Computed values

HSE12s gives the (100) facet of SmAu₂Si₂ (samarium gold silicide) in I4/mmm (4.3 Å slab) a density of electronic states g(E) within roughly 0.2 eV on either side of the Fermi level of 0.473 states/eV per atom, a spin polarization near the Fermi level of -12.29 % and a largest on-site spin moment of 5.970 μ_B.